formula; symmetry; functional; atomic volume [A^3/atom]
orthorhombic Ti₅As₃; Pnma; r²SCAN+rVV10; 15.8